Calculated properties

[PET-MAD-S 1.6 (machine-learned potential)] Ba6Mg7 (R-3m, no. 166), lead atom occupying a magnesium lattice site (Pb_Mg) (3-fold site), 1 of 14 replaced: substitutional energy = -1.1 eV
[DFT-PBEsol] ordered Sn0.2Si0.8C (Cm, no. 8), germanium atom occupying a silicon lattice site (Ge_Si) (site 1 of 4), 1 of 12 replaced: substitutional energy = 1.3 eV
[DFT-PBEsol] CaMg2Hg3O6 (C2/m, no. 12): low-frequency dielectric constant = 9
[DFT-PBEsol] CsRb3Pd2H4 (Amm2) (remark: doubtful): one-third of the trace of the high-frequency dielectric tensor = 5.338, zero-frequency electronic refractive index (directional average) = 2.310
[r²SCAN+SOC] Ir4Ag2Rh (Cmcm, no. 63) (remark: doubtful: it includes the strain energy of another functional's geometry): ΔEf = 0.3 eV per atom
[TM] Mg2ZnS2Se (Cmc2_1, no. 36), (100) surface, 17.9 Å slab (remark: doubtful: it includes the strain energy of another functional's geometry): surface energy σ = 0.6 J/m2
[DFT-r2SCAN] Ru2PtGa3 (P4/mmm, no. 123), (110) surface, 8.6 Å slab: WF = 4.9 eV
[mBEEF] ordered Sn0.5Si1.5GeC (P3m1, no. 156), neutral silicon vacancy (V_Si) (site 6 of 6), 48-atom cell, chemical potentials of the pure elements (remark: doubtful: it includes the strain energy of another functional's geometry): energy of formation = 2.2 eV
[DFT-HSE06] La2ScPt4Ga3 (P-4m2, no. 115), neutral platinum antisite on the gallium site (Pt_Ga) (8-fold site), periodic cell with 30 atoms: D(E) averaged from about 0.4 eV below to about 0.4 eV above EF = 0.536 states/eV per atom
[DFT-HSE06] Ag2CdSiSeTe3 (Cm, no. 8), (010) surface, 4.4 Å slab: computed smallest valence-to-conduction band gap at the same k-point = 2.561 eV
[DFT-HSE06] Sr2Pt4CuAl3 (P-4m2), Zn substituting for Al (4-fold site), 1 in 12: substitutional energy = 0.6 eV
[DFT (LDA)] monoclinic manganese metagermanate, (001) surface, 10.3 Å slab (remark: not the ground state): EA = 4.6 eV
[DFT (LDA)] ScCoBN (P4/nmm, no. 129), neutral cobalt antisite on the scandium site (Co_Sc), periodic cell with 32 atoms: D(E) averaged from about 0.4 eV below to about 0.4 eV above EF = 0.472 states/eV per atom, spin polarisation of the electronic states near the Fermi level = -7.89 %, maximum site-projected spin moment = 2.035 μ_B
[r²SCAN+SOC] MgLaRhGe2 (I-4m2, no. 119), barium atom occupying a lanthanum lattice site (Ba_La), 1 of 5 replaced: D(E) averaged from about 0.4 eV below to about 0.4 eV above EF = 0.540 states/eV per atom
[PET-OMat-S+D3(BJ) (machine-learned potential)] Te2As2S (R-3m), sheet, 3 layers: energy of cleavage = 0.4 J/m2
[DFT-HSE06] Sn3Pb (I-42d, no. 122): atomic volume = 29 Å³/atom